First-principles data

LiH3As2O7 (C2/m), electrons
functional: HSE06 + SOC
Seebeck coefficient α for a doping density of 1e+18/cm³ at 600 K: -504 μV/K
Seebeck coefficient α for a doping density of 1e+19/cm³ at 600 K: -308 μV/K
Seebeck coefficient α for a doping density of 1e+20/cm³ at 600 K: -132 μV/K

SbO(AsO4) (C2/c), holes
functional: HSE06 + SOC
Seebeck coefficient α for a doping density of 1e+18/cm³ at 600 K: 801 μV/K
Seebeck coefficient α for a doping density of 1e+19/cm³ at 600 K: 602 μV/K
Seebeck coefficient α for a doping density of 1e+20/cm³ at 600 K: 404 μV/K
Seebeck coefficient α for a doping density of 1e+21/cm³ at 600 K: 208 μV/K